Computed values

gas-phase reaction WF6(SMe2) → WF6 + Me2S by CCSD(T)//PBE0-D3(BJ) -> bond dissociation enthalpy at 298 K 6.9 kJ/mol
bixbyite In2O3, In-site Ga neighboring F in an interstitial position, charge state -1, at the In site with 6 O neighbors at 2.18 Å by DFT-r2SCAN -> Q_O (Bader, single atom at r = 3.2 Å from the defect centre) -1.29 e, Q_O (Bader, single atom at r = 3.4 Å from the defect centre) -1.29 e, Q_In (Bader, single atom at r = 3.4 Å from the defect centre) 1.97 e, Q_O (Bader, single atom at r = 3.7 Å from the defect centre) -1.28 e, average partial charge from Bader analysis of 2 oxygen atoms 4.0 Å away from the defect center -1.29 e, Q_In (Bader, single atom at r = 4.3 Å from the defect centre) 1.98 e
gas-phase oxidative addition Mo(CH2CHCH2)Cp(CO) + CH3CH2I → Mo(CH2CHCH2)(C2H5)CpI(CO) by transition-state theory with Eckart tunneling on PBE0-D3(BJ)//ωB97X-D3(BJ) (remark: the same calculation in ωB97M-V missed its lab check on rates; may be far slower at low pressure; backside and radical paths weren't searched) -> log10 k at 100 °C (high-pressure limit, k in cm³ molecule⁻¹ s⁻¹) -23.3, log10 k at 200 °C (high-pressure limit, k in cm³ molecule⁻¹ s⁻¹) -21.8, log10 k at 300 °C (high-pressure limit, k in cm³ molecule⁻¹ s⁻¹) -20.7, log10 k at 400 °C (high-pressure limit, k in cm³ molecule⁻¹ s⁻¹) -20.0
fluorinated α-Al2O3(1-102), with 8.2 terminal F and 8.2 bridging F per nm², band of the Al-F stretch of F bonded to Al (mixed with the motion of the slab's own bonds; the higher in wavenumber of 2 such; one mode per cell), 1.2 nm² supercell by rev-vdW-DF2 (remark: not checked against measurements) -> surface-normal component of the infrared intensity per cell 550 km/mol
bare Cu(111) versus methylated amorphous SiO2 (a model of SiOCH), with 2.8 Si-CH3 and 1.4 OH per nm², initial uptake of bis(cyclopentadienyl)ruthenium after the inhibitor acetylacetone (enol) (100 Pa; a full layer wherever it stays), 10 Pa precursor partial pressure by transition-state theory on optB88-vdW//r2SCAN+rVV10 (no better than guessing on published processes) (remark: r2SCAN+rVV10 missed its lab check on sticking probabilities; first steps on ideal surfaces, not a film's selectivity; one patch of a glass that a learned potential made; the slab may have a lower form; this approach missed its lab check on selectivity; uptake on Cu(111) is rough; uptake on SiOCH may be too low) -> log10 of the relative uptake rate on Cu(111) versus SiOCH at 150 °C 11.2, log10 of the relative uptake rate on Cu(111) versus SiOCH at 250 °C 8.3, log10 of the relative uptake rate on Cu(111) versus SiOCH at 350 °C 6.5
F-Si(110) surface with each top Si atom singly terminated, etch step (*Si)(*SiF)SiF2 + HF(g) → (*Si)SiF3 + *SiHF (HF breaking the Si-Si chain bond; once the site has reacted with 1 F2), 1.25 nm² supercell by r2SCAN+rVV10 -> Si–F distance of the newly created bond at the product geometry 1.58 Å, Si–H distance of the newly created bond at the product geometry 1.48 Å
unsupported 8-cation-layer HfO2 (100) slab cleaved from the tetragonal P42/nmc phase, indexed with a = 3.6 Å, b = 3.6 Å, c = 5.2 Å, coverage of 3 HCl per 37 Å² on each surface by r2SCAN+rVV10 (remark: not checked against measurements; some molecules are loosely bound and turn easily; sensitive to the arrangement of H; the k-mesh can miss a band edge) -> two-surface average ionization energy (IE) 7.81 eV, E_vac − E_CBM averaged over both faces 3.48 eV, calculated electronic band gap (counting any surface states) 4.3 eV
ion-pair production in the gas phase (e + SiF(NCO) → SiF⁺ + NCO⁻ + e) by r2SCAN-D4//ωB97X-D3(BJ) (remark: not checked against measurements) -> thermodynamic threshold energy at 0 K 9.05 eV